Al3SrZn (No. 63) by DFT-r2SCAN => plasma energy 4.62 eV, root mean square (RMS) electron velocity on the Fermi surface 8.13 ×10⁵ m/s, λ × ρ0 20.4 ×10⁻¹⁶ Ω m², minimum unscreened plasma frequency 2.62 eV, maximum plasma frequency 5.52 eV, best-axis ρλ 15.3 ×10⁻¹⁶ Ω m²
B2Ir7Y3 (No. 166) by DFT-r2SCAN => plasma energy 2.30 eV, root mean square (RMS) electron velocity on the Fermi surface 1.89 ×10⁵ m/s, λ × ρ0 19.3 ×10⁻¹⁶ Ω m², minimum unscreened plasma frequency 2.25 eV, maximum plasma frequency 2.41 eV, best-axis ρλ 17.9 ×10⁻¹⁶ Ω m²
MgRh2Pt (Imma) by DFT-r2SCAN => plasma energy 6.20 eV, root mean square (RMS) electron velocity on the Fermi surface 5.06 ×10⁵ m/s, λ × ρ0 7.10 ×10⁻¹⁶ Ω m², minimum unscreened plasma frequency 5.39 eV, maximum plasma frequency 7.11 eV, best-axis ρλ 5.65 ×10⁻¹⁶ Ω m²
Ba5Cu (Cm) by DFT-r2SCAN => plasma energy 0.85 eV, root mean square (RMS) electron velocity on the Fermi surface 1.71 ×10⁵ m/s, λ × ρ0 128 ×10⁻¹⁶ Ω m², minimum unscreened plasma frequency 0.59 eV, maximum plasma frequency 0.98 eV, best-axis ρλ 103 ×10⁻¹⁶ Ω m²
C2In2NbTi3 (No. 156) by DFT-r2SCAN => plasma energy 2.77 eV, root mean square (RMS) electron velocity on the Fermi surface 4.14 ×10⁵ m/s, λ × ρ0 29.5 ×10⁻¹⁶ Ω m², minimum unscreened plasma frequency 1.67 eV, maximum plasma frequency 3.18 eV, best-axis ρλ 21.8 ×10⁻¹⁶ Ω m²
In2Mg7Ni2 (No. 71) by DFT-r2SCAN => plasma energy 5.53 eV, root mean square (RMS) electron velocity on the Fermi surface 8.46 ×10⁵ m/s, λ × ρ0 14.2 ×10⁻¹⁶ Ω m², minimum unscreened plasma frequency 5.16 eV, maximum plasma frequency 5.90 eV, best-axis ρλ 12.5 ×10⁻¹⁶ Ω m²
Si7Ti4Zn (No. 119) by DFT-r2SCAN => plasma energy 2.69 eV, root mean square (RMS) electron velocity on the Fermi surface 3.28 ×10⁵ m/s, λ × ρ0 24.1 ×10⁻¹⁶ Ω m², minimum unscreened plasma frequency 1.67 eV, maximum plasma frequency 3.07 eV, best-axis ρλ 18.5 ×10⁻¹⁶ Ω m²
La3Si4 (No. 63) by DFT-r2SCAN => plasma energy 2.52 eV, root mean square (RMS) electron velocity on the Fermi surface 3.77 ×10⁵ m/s, λ × ρ0 31.2 ×10⁻¹⁶ Ω m², minimum unscreened plasma frequency 1.91 eV, maximum plasma frequency 3.29 eV, best-axis ρλ 18.0 ×10⁻¹⁶ Ω m²